Q: What does r²SCAN give for the Pd adatom on the Pd-terminated (10-11) surface of Fe2P-type Pd2Si (bulk-truncated surface, most stable termination) (remark: not checked against measurements; the crystal distorts easily, so it may depend on the cell; the path runs obliquely to this direction)?
A: The TS imaginary frequency, magnitude, across [010] is 0.7 THz.